## Na2CaUCl8 [P2/m]
r2SCAN+U results
hole mass (at 2° from c): 17 m_e
hole mass (at 2° from the normal to the bc plane): 48 m_e

## C12H12F6N2O4Si [P21/c]
r2SCAN+rVV10 results
electron density of states mass: 4.2 m_e
effective density of conduction states at 300 K: 2.1e+20 per cm³
distance to the next conduction band: 0.00 eV
hole mass: 30 m_e
hole density of states mass: 18 m_e
effective density of valence states at 300 K: 1.9e+21 per cm³

## cubic spinel ZnGa2O4
r2SCAN results
field gradient's asymmetry (O): 0.00
quadrupole coupling size (O): 0.836 MHz
highest NQR line (O): 0.251 MHz

## FeSiF6 [P-1]
r2SCAN+U results
bulk modulus: 34 GPa

## Ag1 B1 O6 Si2 [C2/c]
r2SCAN results
electrons per atom (filled shells, Ag 4d): 9.9
band centre from the valence band top (filled shells, Ag 4d): -1.63 eV
electrons per atom (filled shells, Si 3p): 0.9
band centre from the valence band top (filled shells, Si 3p): -6.46 eV
electrons per atom (filled shells, B 2p): 1.0
band centre from the valence band top (filled shells, B 2p): -7.18 eV

## Ru1 Ta3 [Cmcm]
r2SCAN results
unscreened plasma energy of free electrons: 4.88 eV
least unscreened plasma energy over polarisations: 4.29 eV
lowest plasmon: 15.58 eV
plasmonic quality −ε1/ε2 at 633 nm: 0.17
sunlight absorbed by an opaque piece: 34 %
daylight through a 10 nm film: 14 %

## Bi2 S5 Sr2 [P-3m1]
HSE06 results
calculated least direct gap: 1.79 eV
calculated band gap with spin-orbit coupling: 1.17 eV
calculated least direct gap with spin-orbit coupling: 1.17 eV

## Ag2 Ba1 Ga1 Te4 [I-42m]
r2SCAN+rVV10 results
interband ε2 (3 eV): 6.1
interband ε2 (5 eV): 9.9

## P2 S3 Sb1 Y6 [C2/m]
r2SCAN results
nearest neighbours (Y–S): 2.76 Å
nearest neighbours (Y–P): 2.78 Å
nearest neighbours (Y–Sb): 2.96 Å

## C3 Ge1 Hf4 [P63/mmc]
r2SCAN results
interband ε2 (3 eV): 12
interband ε2 (5 eV): 8.2

## La3 Pd1 Sn2 [Pnma]
r2SCAN results
magnetisation: 0.060 T
spin polarisation at Fermi level: 64 %

## Ce1 Na2 Sb1 Se4 [P2/m]
r2SCAN+rVV10 results
volume: 26.4 Å³ per atom

## P1 Sr2 [R-3m]
r2SCAN+rVV10 results
interband ε2 (3 eV): 4.9
interband ε2 (5 eV): 3.5

## Au1 N3 Ti4 [P63/mmc]
r2SCAN results
elastic constant (C11): 411 GPa
elastic constant (C12): 128 GPa
elastic constant (C13): 149 GPa
elastic constant (C33): 392 GPa
elastic constant (C44): 91.1 GPa

## In2 O6 W1 [P2/c]
r2SCAN results
electrons per atom (filled shells, In 5s): 0.5
band centre from the valence band top (filled shells, In 5s): -5.04 eV
electrons per atom (filled shells, In 5p): 0.7
band centre from the valence band top (filled shells, In 5p): -3.53 eV
electrons per atom (filled shells, W 5d): 3.0
band centre from the valence band top (filled shells, W 5d): -4.40 eV

## Ba1 Ca4 Rh1 [C2/c]
r2SCAN results
net moment: 0.12 μB per atom

## Ga1 Hf1 Pd1 [P-62c]
r2SCAN results
interband ε2 (0.5 eV): 30
interband ε2 (0.75 eV): 25
interband ε2 (1 eV): 31
interband ε2 (1.25 eV): 24
interband ε2 (1.5 eV): 28
interband ε2 (2 eV): 24

## Ti2VNi [P4/mmm]
r2SCAN results
nearest neighbours (Ti–Ni): 2.62 Å
nearest neighbours (Ti–V): 2.69 Å

## Ga1 Mn2 Nb1 [P4/mmm]
r2SCAN results
interband ε2 (3 eV): 21
interband ε2 (5 eV): 11

## ScRh2Sn [P4/mmm]
r2SCAN results
nearest neighbours (Rh–Sn): 2.79 Å
nearest neighbours (Sc–Rh): 2.79 Å

## Cr1 Se3 Sn1 [R-3]
r2SCAN results
band centre from the Fermi level (filled shells, Se 4p): -3.20 eV

## Al1 Co1 Ru1 Ta1 [F-43m]
r2SCAN results
energy of formation: -0.59 eV per atom

## S1 Sc2 Sn1 [R-3m]
r2SCAN results
field gradient Vzz (Sc): -0.58 ×10²¹ V/m²
field gradient's asymmetry (Sc): 0.00
quadrupole coupling size (Sc): 3.06 MHz
highest NQR line (Sc): 0.656 MHz
field gradient Vzz (Sn): -29.4 ×10²¹ V/m²
field gradient's asymmetry (Sn): 0.00

## TlNpCl5 [C2/c]
r2SCAN+U results
electrons per atom (filled shells, Cl 3p): 5.3
band centre from the valence band top (filled shells, Cl 3p): -1.75 eV